DFT results

When a (112̄0) slab of B₂AsSb (P3m1) (thickness t = 7.1 Å) is calculated with DFT (PBEsol) (remark: doubtful: it includes the strain energy of another functional's geometry), the surface energy is 1.11 J/m2.

We ran PET-OMat-S (machine-learned potential) on a (100) slab of ZrHfAs₄ (Pmn2₁) (thickness t = 5.5 Å) and found that its surface energy is 1.16 J/m2.

We ran PW91 on a (101̄0) slab of dialuminum trisulfide (Al₂S₃) (R3̄c) (thickness t = 3.5 Å) (remark: doubtful: it includes the strain energy of another functional's geometry) and found that its surface energy is 0.09 J/m2.

When a (112̄0) slab of Be₂K₂AsP (P6̄m2) (thickness t = 7.6 Å) is calculated with DFT (PBEsol), the surface energy is 0.63 J/m2.

When the (111) surface of CoCu3 (Pm-3m) (4.1 Å film) is calculated with DFT (PBEsol), the surface energy is 1.79 J/m2.

We ran DFT (PBEsol) on a (010) slab of AlMn₂Y₂Sb (Amm2) (thickness t = 7.9 Å) and found that its surface energy is 1.22 J/m2.

We ran DFT-LDA on a (100) slab of silicon(IV) oxide (SiO₂) (Pna2₁) (thickness t = 12.7 Å) (remark: doubtful: it includes the strain energy of another functional's geometry) and found that its surface energy is 2.28 J/m2. Experimentally, SiO2 (amorphous) has a mean surface energy of 0.259 J/m² (296 K, surface in air, HF solution calorimetry).

We ran SevenNet-l3i5 (machine-learned potential) on a (001) slab of pyrite-type palladium diantimonide (thickness t = 12.9 Å) and found that its surface energy is 0.41 J/m2.

We ran DFT (PBEsol) on the (110) surface of rock-salt CdS (Fm-3m) (13.4 Å film) and found that its surface energy is 0.72 J/m2.

We ran DFT (PBEsol) on a (110) slab of NiFeMn (I4mm) (thickness t = 8.6 Å) (remark: doubtful) and found that its surface energy is 2.90 J/m2.

When a (010) slab of NiFeB₂ (Pmn2₁) (thickness t = 10.2 Å) is calculated with DFT-LDA (remark: doubtful: it includes the strain energy of another functional's geometry), the surface energy is 3.24 J/m2.

When a (001) slab of NiPtV (C2/c) (thickness t = 8.5 Å) is calculated with PET-OMat-S (machine-learned potential), the surface energy is 2.04 J/m2.

We ran PW91 on a (001) slab of FeMo₂ (Fmmm) (thickness t = 12.9 Å) (remark: doubtful: it includes the strain energy of another functional's geometry) and found that its surface energy is 3.01 J/m2.

We ran PET-MAD-S 1.6 (machine-learned potential) on a (010) slab of β-disilver telluride (P2₁/c) (thickness t = 9.1 Å) and found that its surface energy is 0.23 J/m2.

We ran DFT (PBEsol) on the (100) surface of tetragonal BaFe2As2 (I4/mmm) (3.9 Å film) (remark: doubtful) and found that its surface energy is 1.29 J/m2.

When a (110) slab of GaAuLi₂ (F4̄3m) (thickness t = 6.5 Å) is calculated with r2SCAN+SOC (remark: doubtful: it includes the strain energy of another functional's geometry), the surface energy is 0.94 J/m2.

We ran DFT (PBE) on a (112̄0) slab of ferroelectric lithium metatantalate (R3c) (thickness t = 10.4 Å) and found that its surface energy is 1.13 J/m2.

We ran DFT (r2SCAN) on a (001) slab of TiGeSi (C2/c) (thickness t = 6.5 Å) and found that its surface energy is 1.82 J/m2.

When a (001) slab of Zr₃HfO₈ (Immm) (thickness t = 3.5 Å) is calculated with DFT (PBE), the surface energy is 1.81 J/m2.

When the (11-20) surface of CsKBr2 (R-3m) (7.5 Å film) is calculated with PW91 (remark: doubtful: it includes the strain energy of another functional's geometry), the surface energy is 0.18 J/m2.

We ran MACE-MPA-0 (machine-learned potential) on a (110) slab of AlZnPd (F4̄3m) (thickness t = 10.4 Å) and found that its surface energy is 0.88 J/m2.

We ran DFT (r2SCAN) on a (001) slab of cotunnite-type strontium dihydride (thickness t = 14.4 Å) and found that its surface energy is 0.61 J/m2.

We ran DFT (PBE) on a (112̄0) slab of barium monosulfide (BaS) (P6₃/mmc) (thickness t = 8.7 Å) (remark: doubtful: it includes the strain energy of another functional's geometry) and found that its surface energy is 0.56 J/m2.

We ran DFT (PBE) on a (001) slab of columbite titanium(IV) oxide (thickness t = 9.9 Å) and found that its surface energy is 0.95 J/m2. When TiO2 (rutile, P42/mnm) is measured, the mean surface energy is 2.2 J/m² (calorimetry).

When a (001) slab of cubic scandium(III) nitride (thickness t = 11.3 Å) is calculated with DFT (PBE), the surface energy is 1.17 J/m2.

We ran DFT (r2SCAN) on a (0001) slab of tistarite (dititanium trioxide) (thickness t = 4.7 Å) and found that its surface energy is 1.31 J/m2.

When a (112̄0) slab of rhombohedral elemental bismuth (R3̄m) (thickness t = 13.8 Å) is calculated with RPBE (remark: doubtful: it includes the strain energy of another functional's geometry), the surface energy is 0.29 J/m2. In experiments on Bi (phase not stated), the mean surface energy is 0.5 J/m² (513 K).

When the (11-20) surface of GaAl2PAs2 (P3m1) (4.0 Å film) is calculated with DFT (PBE), the surface energy is 0.57 J/m2.

When a (101̄0) slab of ZrSiC₂ (P6₃mc) (thickness t = 5.9 Å) is calculated with MACE-MPA-0 (machine-learned potential), the surface energy is 1.14 J/m2.

When a (010) slab of alpha-divanadium pentoxide (thickness t = 5.8 Å) is calculated with DFT (r2SCAN), the surface energy is 0.78 J/m2.

We ran PBEsol+D3(BJ) on a (111) slab of vacancy-ordered double perovskite cesium chlorostannate (thickness t = 12.4 Å) (remark: doubtful: it includes the strain energy of another functional's geometry) and found that its surface energy is 0.18 J/m2.

We ran MACE-MPA-0 (machine-learned potential) on the (110) surface of La2CuSi (P4/mmm) (10.3 Å film) and found that its surface energy is 0.64 J/m2.